formula; symmetry; system; method; remark; ¹⁷O hyperfine coupling (Axx + Ayy + Azz)/3 [MHz]; axial component of the ¹⁷O hyperfine tensor, (A∥ − A_iso)/2 [MHz]
monoclinic HfO2; P21/c; C on O's site next to In on Hf's site, charge 0, spin 1/2, on the O site with 3 Hf at a mean 2.08 Å, about C1 symmetry, nucleus: O with 3 Hf at 2.13 to 2.18 Å and 1 In at 2.42 Å, 2.87 Å from the atom with the most spin; r2SCAN on HSE06 geometries; in a test radical the isotropic part was over 25% off the all-electron value; -6.39; -3.03